Calculated properties

- trigonal Fe2CoNi (space group P3m1): MACE-MPA-0 (machine-learned potential) mean atomic volume 11.6 A^3/atom
- monoclinic CrTi2VC4 (space group C2/m), +0.8% biaxial strain in the (100) plane: PBEsol mean atomic volume 9.2 A^3/atom